Relaxed structures from a DFT study of these cases:
- interstitial N in Al8Mo3 (C2/m)
- interstitial N next to a vacancy of Al in Al8Mo3 (C2/m)
- interstitial N next to a vacancy of Mo in Al8Mo3 (C2/m)

They can include metastable forms and reference structures, such as a clean host or a free molecule. Learned potentials proposed many of the starting structures, and made any amorphous part.

A periodic cell (Al160Mo59N), relaxed in r2SCAN:
220
Lattice="-6.4852 9.0841 9.8463 6.4852 9.0841 -9.8463 -11.8624 9.0841 -9.8419" pbc="T T T"
Mo -6.913 18.165 -16.319
Al -5.068 16.308 -15.161
Al -3.025 14.532 -14.357
Al -7.634 16.34 -14.347
Al -7.635 20.003 -14.345
Mo -1.174 12.72 -13.199
Mo -5.769 14.53 -13.192
Mo -5.767 18.168 -13.202
Al -3.874 12.721 -12.579
Al -8.476 14.514 -12.556
Al -3.879 16.346 -12.571
Al -8.469 18.172 -12.574
Al -8.487 21.836 -12.558
Al -1.985 10.902 -11.614
Al -6.586 12.708 -11.616
Al -1.986 14.535 -11.611
Al -6.583 16.349 -11.611
Al -6.588 19.99 -11.615
Al -4.594 10.908 -10.734
Al -9.222 12.65 -10.721
Al -0.023 12.718 -10.73
Al -4.612 14.53 -10.73
Al -9.199 16.348 -10.729
Al -4.614 18.169 -10.734
Al -9.202 19.998 -10.729
Al -9.24 23.704 -10.726
Mo -2.679 9.084 -9.843
Mo -7.246 10.893 -9.843
Mo 1.881 10.902 -9.844
Mo -2.689 12.72 -9.844
Mo -7.28 14.524 -9.844
Mo -2.693 16.351 -9.847
Mo -7.28 18.168 -9.844
Mo -7.274 21.807 -9.842
N -10.54 8.957 -9.604
Al -5.323 9.081 -8.958
Al -9.976 10.76 -8.985
Al -0.771 10.903 -8.952
Al -5.355 12.716 -8.957
Al -9.943 14.515 -8.966
Al -0.771 14.535 -8.956
Al -5.363 16.349 -8.958
Al -9.946 18.17 -8.958
Al -5.363 19.987 -8.96
Al -9.941 21.831 -8.962
Al 3.764 9.087 -8.937
Al -9.872 25.469 -8.888
Al -12.59 10.797 -8.16
Al -12.569 25.543 -8.165
Al 1.186 9.088 -8.06
Al -3.383 10.903 -8.072
Al -7.996 12.697 -8.092
Al 1.197 12.716 -8.072
Al -12.563 14.52 -8.078
Al -3.392 14.536 -8.075
Al -7.985 16.344 -8.08
Al -12.564 18.17 -8.079
Al -3.396 18.167 -8.081
Al -7.987 19.991 -8.081
Al -12.564 21.817 -8.078
Al -7.958 23.62 -8.071
Al -7.883 9.077 -8.038
Al -10.694 12.667 -7.164
Al -6.063 7.256 -7.105
Al 3.078 7.263 -7.09
Al -1.503 9.086 -7.104
Al -6.075 10.908 -7.111
Al 3.074 10.911 -7.081
Al -1.503 12.724 -7.105
Al -6.096 14.527 -7.117
Al -10.677 16.342 -7.119
Al -1.5 16.348 -7.109
Al -6.097 18.168 -7.115
Al -10.676 19.995 -7.122
Al -6.088 21.8 -7.113
Al -10.694 23.647 -7.132
Al -10.678 9.067 -6.986
Mo -8.771 7.269 -6.474
Mo 0.377 7.264 -6.48
Mo -4.192 9.085 -6.48
Mo -8.796 10.878 -6.507
Mo 0.375 10.907 -6.477
Mo -13.372 12.697 -6.498
Mo -4.202 12.719 -6.488
Mo -8.792 14.518 -6.497
Mo 0.384 14.533 -6.492
Mo -13.366 16.347 -6.493
Mo -4.207 16.353 -6.488
Mo -8.79 18.167 -6.492
Mo -13.368 19.99 -6.492
Mo -4.204 19.982 -6.487
Mo -8.787 21.808 -6.487
Mo -13.374 23.639 -6.493
Al -11.515 14.508 -5.351
Al -2.356 18.166 -5.353
Al -6.93 5.446 -5.329
Al 2.228 5.439 -5.322
Al -2.342 7.265 -5.328
Al -6.923 9.084 -5.325
Al 2.228 9.086 -5.326
Al -11.553 10.939 -5.325
Al -2.342 10.908 -5.326
Al -6.938 12.716 -5.336
Al 2.223 12.746 -5.308
Al -2.35 14.538 -5.321
Al -6.941 16.344 -5.339
Al -11.516 18.169 -5.343
Al -6.94 19.988 -5.336
Al -11.517 21.816 -5.341
Al -0.345 5.441 -4.502
Al -4.919 7.265 -4.502
Al -9.51 9.083 -4.491
Al -0.346 9.088 -4.499
Al -4.92 10.905 -4.505
Al -9.514 12.71 -4.523
Al -0.347 12.75 -4.489
Al -14.098 14.535 -4.513
Al -4.932 14.53 -4.51
Al -9.519 16.341 -4.517
Al -0.306 16.327 -4.508
Al -14.093 18.162 -4.509
Al -4.938 18.168 -4.512
Al -9.517 19.991 -4.514
Al -14.094 21.817 -4.52
Al -4.93 21.804 -4.508
Mo 1.5 3.613 -3.352
Mo -3.076 5.448 -3.353
Mo -7.66 7.269 -3.352
Mo -7.664 10.898 -3.358
Mo -12.256 12.721 -3.352
Mo -3.076 12.724 -3.355
Mo -7.662 14.529 -3.357
Mo -12.231 16.344 -3.366
Mo -3.096 16.353 -3.359
Mo -7.661 18.168 -3.358
Mo -12.235 19.99 -3.363
Mo -3.085 19.982 -3.355
Mo 1.507 7.265 -3.348
Mo -3.071 9.085 -3.35
Mo 1.505 10.913 -3.346
Mo 1.499 14.591 -3.336
Al -1.212 18.154 -2.838
Al -14.949 19.986 -2.765
Al -1.178 3.616 -2.72
Al -5.772 5.45 -2.725
Al -1.184 7.262 -2.724
Al -5.769 9.085 -2.727
Al -10.367 10.905 -2.729
Al -1.182 10.917 -2.722
Al -5.773 12.717 -2.729
Al -10.359 14.527 -2.739
Al -1.152 14.594 -2.687
Al -14.961 16.363 -2.737
Al -5.778 16.354 -2.733
Al -10.347 18.166 -2.741
Al -5.776 19.982 -2.73
Al -3.881 3.633 -1.76
Al 0.706 5.432 -1.764
Al -3.879 7.266 -1.762
Al -8.469 9.084 -1.761
Al 0.702 9.09 -1.764
Al -3.877 10.907 -1.763
Al -8.474 12.715 -1.768
Al 0.705 12.77 -1.762
Al -13.08 14.54 -1.776
Al -3.884 14.532 -1.763
Al -8.471 16.348 -1.77
Al -12.983 18.163 -1.765
Al 0.668 1.694 -1.713
Al -3.852 18.17 -1.742
Al 0.621 16.883 -1.276
Al -1.939 1.802 -0.891
Al -1.921 5.438 -0.887
Al -6.505 7.268 -0.884
Al -1.918 9.087 -0.886
Al -6.505 10.901 -0.885
Al -11.098 12.72 -0.887
Al -1.917 12.738 -0.889
Al -6.509 14.534 -0.885
Al -11.076 16.338 -0.889
Al -1.969 16.358 -0.889
Al -15.514 18.185 -0.929
Al -6.509 18.168 -0.887
Mo -0.009 3.6 -0.005
Mo -4.589 5.449 0.002
Mo 0 7.258 -0.002
Mo -4.586 9.085 0.001
Mo -9.177 10.9 -0.001
Mo 0.001 10.912 -0.001
Mo -4.592 12.719 0.002
Mo -9.171 14.53 0.002
Mo -0.016 14.566 0.019
Mo -13.705 16.344 0.01
Mo -4.604 16.356 0.003
Al -2.666 3.621 0.894
Al -2.665 7.263 0.888
Al -7.255 9.083 0.892
Al -2.665 10.908 0.888
Al -7.255 12.718 0.888
Al -11.832 14.531 0.889
Al -2.663 14.544 0.898
Al -7.256 16.351 0.892
Al -5.287 7.267 1.772
Al -5.285 10.902 1.77
Al -9.877 12.714 1.769
Al -5.286 14.539 1.772
Al -9.866 16.348 1.775
Al -3.397 5.448 2.736
Al -3.399 9.081 2.739
Al -7.987 10.903 2.731
Al -3.397 12.723 2.735
Al -7.987 14.53 2.737
Mo -6.107 9.087 3.348
Mo -6.1 12.72 3.354
Mo -10.68 14.529 3.363
Al -4.241 7.264 4.531
Al -4.24 10.9 4.511
Al -8.836 12.717 4.517
Al -6.807 10.925 5.324
Mo -4.952 9.087 6.458

A periodic cell (Al160Mo59N), relaxed in r2SCAN:
220
Lattice="-6.4852 9.0841 9.8463 6.4852 9.0841 -9.8463 -11.8624 9.0841 -9.8419" pbc="T T T"
Mo -6.906 18.168 -16.327
Al -5.055 16.319 -15.169
Al -3.025 14.532 -14.357
Al -7.624 16.349 -14.358
Al -7.624 19.987 -14.358
Mo -1.18 12.721 -13.202
Mo -5.764 14.533 -13.196
Mo -5.758 18.168 -13.201
Al -3.874 12.719 -12.575
Al -8.467 14.529 -12.577
Al -3.876 16.348 -12.574
Al -8.463 18.168 -12.581
Al -8.467 21.808 -12.577
Al -1.985 10.902 -11.612
Al -6.576 12.714 -11.612
Al -1.984 14.537 -11.61
Al -6.577 16.351 -11.614
Al -6.577 19.985 -11.614
Al -4.605 10.901 -10.732
Al -9.2 12.713 -10.735
Al -0.024 12.72 -10.732
Al -4.608 14.534 -10.73
Al -9.196 16.348 -10.733
Al -4.608 18.168 -10.733
Al -9.196 19.988 -10.733
Al -9.2 23.623 -10.735
Mo -2.693 9.084 -9.845
Mo -7.263 10.901 -9.841
Mo 1.876 10.911 -9.846
Mo -11.856 12.71 -9.838
Mo -2.688 12.72 -9.844
Mo -7.273 14.535 -9.845
Mo -2.689 16.353 -9.845
Mo -7.277 18.168 -9.847
Mo -7.273 21.801 -9.845
Mo -11.856 23.627 -9.838
Al -5.355 9.084 -8.953
Al 3.82 9.084 -8.979
Al -9.926 10.894 -8.953
Al -0.772 10.901 -8.957
Al -5.354 12.717 -8.956
Al -9.942 14.53 -8.956
Al -0.769 14.536 -8.954
Al -5.357 16.352 -8.957
Al -9.944 18.168 -8.958
Al -5.357 19.984 -8.957
Al -9.942 21.806 -8.956
Al -9.926 25.442 -8.953
Al -8.025 9.084 -8.106
Al 1.191 9.084 -8.083
Al -12.518 10.807 -8.136
Al -3.388 10.901 -8.075
Al -7.981 12.72 -8.08
Al 1.201 12.718 -8.072
Al -12.566 14.527 -8.074
Al -3.39 14.535 -8.075
Al -7.979 16.351 -8.078
Al -12.566 18.168 -8.078
Al -3.39 18.168 -8.075
Al -7.979 19.985 -8.078
Al -12.566 21.809 -8.074
Al -7.981 23.616 -8.08
Al -12.518 25.529 -8.136
Al -6.089 7.271 -7.113
Al 3.095 7.272 -7.121
Al -1.504 9.084 -7.111
Al -6.089 10.897 -7.113
Al 3.095 10.896 -7.121
Al -10.683 12.712 -7.121
Al -1.502 12.719 -7.111
Al -6.089 14.535 -7.114
Al -10.676 16.349 -7.113
Al -1.502 16.351 -7.101
Al -6.091 18.168 -7.112
Al -10.676 19.988 -7.113
Al -6.089 21.801 -7.114
Al -10.683 23.624 -7.121
Al -10.662 9.084 -7.019
Mo -8.781 7.269 -6.487
Mo 0.381 7.267 -6.488
Mo -4.203 9.084 -6.487
Mo -8.781 10.899 -6.487
Mo 0.381 10.901 -6.488
Mo -13.366 12.702 -6.491
Mo -4.203 12.717 -6.489
Mo -8.786 14.534 -6.487
Mo 0.387 14.534 -6.487
Mo -13.372 16.351 -6.489
Mo -4.204 16.352 -6.492
Mo -8.79 18.168 -6.49
Mo -13.372 19.986 -6.489
Mo -4.204 19.984 -6.492
Mo -8.786 21.802 -6.487
Mo -13.366 23.634 -6.491
Al -6.931 5.447 -5.334
Al 2.234 5.447 -5.331
Al -2.346 7.265 -5.332
Al -6.931 9.084 -5.332
Al 2.238 9.084 -5.345
Al -11.54 10.933 -5.322
Al -2.346 10.903 -5.332
Al -6.931 12.721 -5.334
Al 2.234 12.721 -5.331
Al -11.519 14.529 -5.335
Al -2.346 14.531 -5.329
Al -6.939 16.349 -5.335
Al -11.52 18.168 -5.335
Al -2.353 18.168 -5.32
Al -6.939 19.987 -5.335
Al -11.519 21.807 -5.335
Al -0.343 5.442 -4.504
Al -4.923 7.265 -4.508
Al -9.512 9.084 -4.494
Al -0.34 9.084 -4.509
Al -4.923 10.903 -4.508
Al -9.51 12.721 -4.511
Al -0.343 12.726 -4.504
Al -14.096 14.526 -4.517
Al -4.928 14.534 -4.509
Al -9.516 16.35 -4.509
Al -0.334 16.363 -4.485
Al -14.098 18.168 -4.509
Al -4.933 18.168 -4.512
Al -9.516 19.986 -4.509
Al -14.096 21.81 -4.517
Al -4.928 21.802 -4.509
Mo -3.075 5.449 -3.355
Mo -7.662 7.27 -3.356
Mo 1.51 7.266 -3.356
Mo -3.074 9.084 -3.353
Mo -7.662 10.898 -3.356
Mo 1.51 10.902 -3.356
Mo -3.075 12.719 -3.355
Mo -7.665 14.531 -3.355
Mo -12.241 16.349 -3.357
Mo -3.096 16.338 -3.375
Mo -7.667 18.168 -3.358
Mo -12.241 19.988 -3.357
Mo -3.096 19.998 -3.375
Mo 1.508 3.615 -3.345
Mo -12.249 12.72 -3.35
Mo 1.508 14.553 -3.345
Al -1.172 3.604 -2.719
Al -5.775 5.452 -2.732
Al -1.187 7.263 -2.729
Al -5.77 9.084 -2.731
Al -10.361 10.905 -2.727
Al -1.187 10.905 -2.729
Al -5.775 12.716 -2.732
Al -10.359 14.533 -2.729
Al -1.172 14.564 -2.719
Al -14.945 16.349 -2.747
Al -5.779 16.352 -2.73
Al -10.358 18.168 -2.731
Al -1.23 18.168 -2.674
Al -14.945 19.988 -2.747
Al -5.779 19.984 -2.73
Al -3.898 3.631 -1.772
Al 0.699 5.442 -1.772
Al -3.881 7.265 -1.764
Al -8.468 9.084 -1.761
Al 0.703 9.084 -1.768
Al -3.881 10.904 -1.764
Al -8.47 12.716 -1.764
Al 0.699 12.726 -1.772
Al -13.061 14.538 -1.766
Al -3.898 14.537 -1.772
Al -8.47 16.351 -1.766
Al -13.054 18.168 -1.775
Al -3.859 18.168 -1.756
Al 0.724 1.715 -1.66
Al 0.724 16.453 -1.66
Al -1.935 1.823 -0.895
Al -1.922 5.436 -0.887
Al -6.503 7.268 -0.883
Al -1.918 9.084 -0.887
Al -6.503 10.9 -0.883
Al -11.093 12.719 -0.884
Al -1.922 12.732 -0.887
Al -6.509 14.533 -0.885
Al -1.935 16.345 -0.895
Al -11.091 16.351 -0.886
Al -15.64 18.168 -0.894
Al -6.508 18.168 -0.888
N -1.438 18.168 -0.639
Mo -4.588 5.45 0.002
Mo -0.001 7.262 -0.002
Mo -4.586 9.084 0.002
Mo -9.174 10.899 0.002
Mo -0.001 10.906 -0.002
Mo -4.588 12.718 0.002
Mo -9.174 14.532 0.002
Mo -4.609 16.342 0.001
Mo -13.748 16.351 0.005
Al -2.652 3.607 0.894
Al -2.668 7.264 0.888
Al -7.254 9.084 0.895
Al -2.668 10.904 0.888
Al -7.254 12.716 0.892
Al -11.84 14.535 0.89
Al -2.652 14.561 0.894
Al -7.257 16.351 0.89
Al -5.288 7.267 1.774
Al -5.288 10.901 1.774
Al -9.875 12.717 1.772
Al -5.284 14.534 1.774
Al -9.873 16.351 1.771
Al -3.394 5.444 2.73
Al -3.4 9.084 2.739
Al -7.987 10.901 2.745
Al -3.394 12.724 2.73
Al -7.987 14.534 2.736
Mo -6.103 9.084 3.366
Mo -6.098 12.719 3.359
Mo -10.688 14.535 3.357
Al -4.247 7.259 4.515
Al -4.247 10.909 4.515
Al -8.831 12.721 4.518
Al -6.819 10.889 5.361
Mo -4.957 9.084 6.483

A periodic cell (Al160Mo59N), relaxed in r2SCAN:
220
Lattice="-6.4852 9.0841 9.8463 6.4852 9.0841 -9.8463 -11.8624 9.0841 -9.8419" pbc="T T T"
Mo -6.892 18.174 -16.317
Al -5.032 16.351 -15.164
Al -7.62 19.99 -14.353
Al -3.023 14.529 -14.347
Al -7.617 16.351 -14.349
Mo -1.173 12.71 -13.198
Mo -5.761 14.532 -13.194
Mo -5.761 18.17 -13.194
Al -3.869 12.711 -12.575
Al -8.464 14.531 -12.576
Al -3.869 16.351 -12.574
Al -8.464 18.172 -12.576
Al -8.461 21.804 -12.575
Al -1.966 10.89 -11.603
Al -6.573 12.715 -11.612
Al -1.979 14.529 -11.615
Al -6.577 16.351 -11.614
Al -6.573 19.988 -11.612
Al -4.602 10.896 -10.732
Al -9.198 12.71 -10.732
Al -0.01 12.707 -10.737
Al -4.606 14.532 -10.738
Al -9.201 16.351 -10.734
Al -4.606 18.17 -10.738
Al -9.198 19.992 -10.732
Al -9.176 23.608 -10.714
Mo 1.902 10.872 -9.868
Mo -11.84 9.081 -9.812
Mo -2.698 9.084 -9.837
Mo -7.274 10.898 -9.842
Mo -2.685 12.713 -9.845
Mo -7.278 14.533 -9.846
Mo -2.684 16.351 -9.849
Mo -7.278 18.17 -9.846
Mo -7.274 21.804 -9.842
Mo -11.84 23.622 -9.812
Al 3.786 9.089 -8.952
Al -0.766 10.88 -8.968
Al -5.361 12.712 -8.966
Al -9.952 14.528 -8.961
Al -0.77 14.546 -8.959
Al -5.358 16.351 -8.966
Al -9.952 18.174 -8.961
Al -5.361 19.991 -8.966
Al -5.354 9.083 -8.95
Al -9.945 10.902 -8.947
Al -9.945 21.801 -8.947
Al -9.922 25.435 -8.93
Al -7.97 9.085 -8.063
Al 1.186 9.08 -8.09
Al -12.579 10.896 -8.077
Al -3.392 10.898 -8.073
Al -7.987 12.716 -8.08
Al 1.194 12.693 -8.105
Al -12.575 14.528 -8.086
Al -3.402 14.534 -8.103
Al -7.993 16.351 -8.088
Al -12.575 18.174 -8.086
Al -3.402 18.169 -8.103
Al -7.987 19.987 -8.08
Al -12.579 21.807 -8.077
Al -7.97 23.617 -8.063
Al -12.527 25.435 -8.015
Al -6.088 7.267 -7.099
Al 3.088 7.267 -7.116
Al -10.671 9.092 -7.095
Al -1.506 9.084 -7.106
Al -6.092 10.903 -7.108
Al 3.076 10.899 -7.109
Al -10.684 12.716 -7.112
Al -1.496 12.707 -7.145
Al -6.112 14.53 -7.139
Al -10.686 16.351 -7.123
Al -1.521 16.351 -7.052
Al -6.112 18.173 -7.139
Al -10.684 19.986 -7.112
Al -6.092 21.8 -7.108
Al -10.671 23.61 -7.095
Mo -8.783 7.267 -6.476
Mo 0.379 7.267 -6.479
Mo -4.205 9.088 -6.482
Mo -8.787 10.906 -6.484
Mo 0.381 10.9 -6.488
Mo -13.379 12.715 -6.492
Mo -4.211 12.73 -6.497
Mo -8.798 14.537 -6.495
Mo 0.39 14.533 -6.5
Mo -13.387 16.351 -6.495
Mo -4.221 16.351 -6.503
Mo -8.798 18.165 -6.495
Mo -13.379 19.988 -6.492
Mo -4.211 19.973 -6.497
Mo -8.787 21.797 -6.484
Mo -13.377 23.613 -6.47
Al -2.407 14.469 -5.375
Al -6.943 16.351 -5.355
Al -2.407 18.233 -5.375
Al -6.929 5.445 -5.324
Al 2.233 5.453 -5.333
Al -2.347 7.267 -5.327
Al -6.929 9.09 -5.324
Al 2.233 9.081 -5.333
Al -11.526 10.904 -5.327
Al -2.348 10.908 -5.328
Al -6.948 12.718 -5.328
Al 2.23 12.724 -5.34
Al -11.522 14.536 -5.337
Al -11.522 18.167 -5.337
Al -6.948 19.984 -5.328
Al -11.526 21.799 -5.327
Al -4.959 14.525 -4.551
Al -0.113 16.351 -4.596
Al -4.959 18.178 -4.551
Al -0.345 5.439 -4.507
Al -4.927 7.267 -4.501
Al -9.508 9.089 -4.501
Al -0.345 9.095 -4.507
Al -4.933 10.922 -4.497
Al -9.518 12.722 -4.506
Al -0.359 12.716 -4.51
Al -14.087 14.521 -4.51
Al -9.526 16.351 -4.517
Al -14.087 18.182 -4.51
Al -9.518 19.981 -4.506
Al -14.105 21.797 -4.507
Al -4.933 21.781 -4.497
Mo 1.512 3.621 -3.353
Mo -3.073 5.438 -3.35
Mo -7.656 7.267 -3.35
Mo 1.51 7.267 -3.351
Mo -3.073 9.097 -3.35
Mo -7.658 10.909 -3.351
Mo 1.512 10.914 -3.353
Mo -12.248 12.721 -3.353
Mo -3.07 12.751 -3.365
Mo -7.674 14.538 -3.36
Mo 1.502 14.555 -3.352
Mo -12.246 16.351 -3.352
Mo -7.674 18.165 -3.36
Mo -12.248 19.981 -3.353
Mo -3.07 19.952 -3.365
Al -1.161 14.612 -2.767
Al -1.161 18.091 -2.767
Al -1.19 3.613 -2.718
Al -5.766 5.44 -2.727
Al -1.187 7.267 -2.732
Al -5.766 9.094 -2.727
Al -10.354 10.907 -2.729
Al -1.19 10.922 -2.718
Al -5.734 12.761 -2.7
Al -10.357 14.536 -2.726
Al -14.926 16.351 -2.728
Al -5.889 16.351 -2.746
Al -10.357 18.166 -2.726
Al -5.734 19.942 -2.7
Al -14.946 19.983 -2.729
N -2.12 16.351 -2.58
Al -3.688 14.964 -2.116
Al -3.688 17.739 -2.116
Al 0.692 1.804 -1.763
Al -3.875 3.596 -1.767
Al 0.696 5.444 -1.772
Al -3.88 7.267 -1.77
Al -8.464 9.089 -1.768
Al 0.696 9.091 -1.772
Al -3.875 10.938 -1.767
Al -8.452 12.729 -1.757
Al 0.692 12.73 -1.763
Al -13.048 14.534 -1.76
Al -13.048 18.168 -1.76
Al -8.471 16.351 -1.746
Al 0.811 16.351 -1.691
Al -1.949 1.73 -0.925
Al -1.922 5.441 -0.889
Al -6.499 7.267 -0.893
Al -1.922 9.094 -0.889
Al -6.495 10.912 -0.89
Al -11.087 12.723 -0.885
Al -1.949 12.804 -0.925
Al -6.457 14.551 -0.887
Al -11.09 16.351 -0.879
Al -15.661 18.179 -0.867
Al -6.457 18.151 -0.887
Al -1.811 16.351 -0.7
Mo 0 3.623 -0.003
Mo -4.584 5.446 -0.005
Mo -0.003 7.267 -0.004
Mo -4.584 9.088 -0.005
Mo -9.171 10.906 0.001
Mo 0 10.911 -0.003
Mo -4.584 12.747 -0.022
Mo -9.183 14.535 0.009
Mo -13.755 16.351 0.008
Mo -4.593 16.351 0.022
Al -2.667 3.596 0.858
Al -2.669 7.267 0.876
Al -7.256 9.073 0.887
Al -2.667 10.938 0.858
Al -7.252 12.739 0.878
Al -11.839 14.536 0.896
Al -2.699 14.53 0.894
Al -7.257 16.351 0.889
Al -5.291 10.925 1.741
Al -5.282 7.267 1.759
Al -9.877 12.72 1.773
Al -5.299 14.538 1.756
Al -9.873 16.351 1.782
Al -3.4 5.424 2.695
Al -3.4 9.11 2.695
Al -7.982 10.912 2.702
Al -3.409 12.72 2.738
Al -7.991 14.535 2.741
Mo -6.095 9.086 3.346
Mo -6.104 12.719 3.358
Mo -10.69 14.531 3.365
Al -4.139 7.267 4.478
Al -4.255 10.895 4.507
Al -8.834 12.711 4.518
Al -6.844 10.903 5.336
Mo -4.983 9.064 6.494

A periodic cell (Al160Mo59N), relaxed in r2SCAN:
220
Lattice="-6.4852 9.0841 9.8463 6.4852 9.0841 -9.8463 -11.8624 9.0841 -9.8419" pbc="T T T"
Mo -6.894 18.166 -16.332
Al -5.037 16.351 -15.174
Al -3.029 14.534 -14.35
Al -7.616 16.351 -14.353
Al -7.616 19.983 -14.354
Mo -1.179 12.721 -13.191
Mo -5.759 14.537 -13.192
Mo -5.759 18.166 -13.192
Al -3.874 12.722 -12.571
Al -8.458 14.535 -12.577
Al -3.871 16.351 -12.577
Al -8.458 18.167 -12.577
Al -8.465 21.805 -12.584
Al -1.991 10.903 -11.605
Al -6.573 12.719 -11.608
Al -1.986 14.537 -11.604
Al -6.576 16.351 -11.606
Al -6.573 19.984 -11.608
Al -4.611 10.901 -10.726
Al -9.192 12.717 -10.731
Al -0.019 12.724 -10.729
Al -4.605 14.541 -10.723
Al -9.193 16.351 -10.73
Al -4.605 18.161 -10.723
Al -9.192 19.986 -10.731
Al -9.203 23.632 -10.738
Mo 1.905 10.871 -9.879
Mo -2.7 9.086 -9.84
Mo -7.28 10.899 -9.843
Mo -11.859 12.717 -9.843
Mo -2.688 12.723 -9.832
Mo -7.274 14.535 -9.837
Mo -11.858 16.351 -9.845
Mo -2.668 16.351 -9.82
Mo -7.274 18.167 -9.837
Mo -11.859 19.985 -9.843
Mo -7.28 21.804 -9.843
Al -5.361 9.086 -8.953
Al 3.801 9.082 -8.964
Al -9.943 10.897 -8.956
Al -0.773 10.894 -8.959
Al -5.362 12.716 -8.952
Al -9.946 14.532 -8.956
Al -9.946 18.171 -8.956
Al -5.362 19.986 -8.952
Al -9.943 21.805 -8.956
Al -9.945 25.435 -8.952
Al -0.763 14.533 -8.949
Al -5.356 16.351 -8.932
Al -7.978 9.083 -8.071
Al 1.192 9.081 -8.09
Al -12.563 10.894 -8.077
Al -3.388 10.905 -8.064
Al -7.986 12.716 -8.077
Al 1.215 12.691 -8.108
Al -12.561 14.532 -8.075
Al -3.43 14.548 -8.078
Al -7.99 16.351 -8.075
Al -12.561 18.171 -8.075
Al -3.43 18.155 -8.078
Al -7.986 19.987 -8.077
Al -12.563 21.808 -8.077
Al -7.978 23.62 -8.071
Al -12.576 25.435 -8.076
Al -6.095 7.267 -7.103
Al 3.082 7.267 -7.111
Al -10.681 9.082 -7.105
Al -1.507 9.084 -7.113
Al -6.093 10.9 -7.107
Al 3.086 10.89 -7.114
Al -10.682 12.713 -7.111
Al -1.492 12.733 -7.125
Al -6.11 14.533 -7.116
Al -10.681 16.351 -7.113
Al -1.421 16.351 -7.094
Al -6.11 18.17 -7.116
Al -10.682 19.99 -7.111
Al -6.093 21.802 -7.107
Al -10.681 23.62 -7.105
Mo -8.793 7.267 -6.486
Mo 0.381 7.267 -6.497
Mo -4.207 9.088 -6.485
Mo -8.791 10.902 -6.485
Mo 0.386 10.896 -6.499
Mo -13.375 12.711 -6.49
Mo -4.206 12.734 -6.469
Mo -8.799 14.533 -6.487
Mo 0.45 14.493 -6.528
Mo -13.37 16.351 -6.488
Mo -8.799 18.17 -6.487
Mo -13.375 19.991 -6.49
Mo -4.206 19.969 -6.469
Mo -8.791 21.801 -6.485
Mo -13.379 23.621 -6.486
Mo -4.253 16.351 -6.387
Al -6.934 5.449 -5.325
Al 2.236 5.451 -5.337
Al -2.349 7.267 -5.334
Al -6.934 9.085 -5.325
Al 2.236 9.083 -5.337
Al -11.525 10.897 -5.329
Al -2.345 10.907 -5.335
Al -6.965 12.697 -5.329
Al 2.249 12.706 -5.347
Al -2.36 14.443 -5.275
Al -11.52 14.534 -5.335
Al -6.939 16.351 -5.344
N -2.206 16.351 -5.298
Al -11.52 18.169 -5.335
Al -2.36 18.26 -5.275
Al -6.965 20.005 -5.329
Al -11.525 21.806 -5.329
Al -0.297 16.351 -4.613
Al -0.341 5.446 -4.515
Al -4.927 7.267 -4.505
Al -9.514 9.085 -4.504
Al -0.341 9.088 -4.515
Al -4.934 10.907 -4.497
Al -9.528 12.716 -4.502
Al -0.332 12.714 -4.532
Al -5.012 14.446 -4.521
Al -14.092 14.533 -4.515
Al -9.528 16.351 -4.513
Al -14.092 18.17 -4.515
Al -5.012 18.257 -4.521
Al -9.528 19.987 -4.502
Al -14.101 21.804 -4.507
Al -4.934 21.796 -4.497
Mo 1.516 3.632 -3.357
Mo -3.068 5.443 -3.357
Mo 1.516 7.267 -3.357
Mo -3.068 9.091 -3.357
Mo 1.516 10.903 -3.357
Mo -12.249 12.717 -3.35
Mo 1.474 14.552 -3.378
Mo -12.253 16.351 -3.352
Mo -12.249 19.986 -3.35
Mo -7.658 7.267 -3.345
Mo -7.664 10.898 -3.345
Mo -3.076 12.727 -3.34
Mo -7.67 14.531 -3.349
Mo -7.67 18.172 -3.349
Mo -3.076 19.975 -3.34
Al -1.175 3.626 -2.731
Al -5.769 5.45 -2.725
Al -1.18 7.267 -2.737
Al -5.769 9.084 -2.725
Al -10.36 10.897 -2.725
Al -1.175 10.908 -2.731
Al -5.768 12.712 -2.683
Al -10.367 14.533 -2.725
Al -1.175 14.502 -2.673
Al -14.962 16.351 -2.744
Al -5.869 16.351 -2.745
Al -10.367 18.169 -2.725
Al -1.175 18.201 -2.673
Al -14.951 19.982 -2.737
Al -5.768 19.991 -2.683
Al -3.83 14.688 -1.899
Al -3.83 18.015 -1.899
Al 0.72 1.82 -1.76
Al -3.879 3.632 -1.765
Al 0.704 5.45 -1.771
Al -3.876 7.267 -1.771
Al -8.471 9.082 -1.758
Al 0.704 9.084 -1.771
Al -3.879 10.903 -1.765
Al -8.476 12.716 -1.759
Al 0.72 12.715 -1.76
Al -13.065 14.535 -1.766
Al -8.495 16.351 -1.759
Al 0.617 16.351 -1.805
Al -13.065 18.168 -1.766
Al -1.929 1.815 -0.879
Al -1.914 5.447 -0.891
Al -6.494 7.267 -0.879
Al -1.914 9.088 -0.891
Al -6.504 10.894 -0.883
Al -11.096 12.717 -0.88
Al -1.929 12.72 -0.879
Al -6.497 14.536 -0.888
Al -11.104 16.351 -0.882
Al -15.688 18.154 -0.891
Al -6.497 18.166 -0.888
Al -1.898 16.351 -0.846
Mo -4.576 5.447 -0.008
Mo -4.576 9.087 -0.008
Mo -9.173 10.896 0.015
Mo -4.58 12.748 -0.033
Mo -9.185 14.532 0.007
Mo 0.001 14.536 -0.003
Mo -13.774 16.351 -0.001
Mo -4.6 16.351 -0.026
Al -2.661 3.628 0.88
Al -2.654 7.267 0.881
Al -7.248 9.085 0.897
Al -2.661 10.907 0.88
Al -7.258 12.725 0.887
Al -11.847 14.533 0.893
Al -2.685 14.536 0.882
Al -7.269 16.351 0.884
Al -5.27 10.928 1.738
Al -5.248 7.267 1.765
Al -9.873 12.713 1.782
Al -5.293 14.538 1.756
Al -9.883 16.351 1.774
Al -3.389 5.438 2.714
Al -3.389 9.097 2.714
Al -7.978 10.885 2.722
Al -3.4 12.729 2.732
Al -7.993 14.535 2.734
Mo -6.036 9.125 3.318
Mo -6.099 12.723 3.348
Mo -10.693 14.531 3.361
Al -4.215 7.267 4.469
Al -4.236 10.912 4.5
Al -8.831 12.712 4.512
Al -6.817 10.904 5.315
Mo -5.011 9.067 6.469
Mo -6.484 9.083 9.844
